HISS predicts that Si_Ga close to the interface of the a-SiO2/a-InGaZnO4 heterostructure, model no. 2 (within non-crystalline InGaZnO4, 4.2 Å from interface no. 1) (remark: one site in one model; shallow levels aren't counted) has a stable charge q between the valence and conduction band edges of a-InGaZnO4 of 1 e.
HISS predicts that complex of one oxygen vacancy and 2 fluorine atoms near the a-Al2O3/a-InGaZnO4 interface (within non-crystalline InGaZnO4, 2.5 Å from interface no. 2) (remark: one site in one model; shallow levels aren't counted) has a stable charge q between the valence and conduction band edges of a-InGaZnO4 of 0.00 e.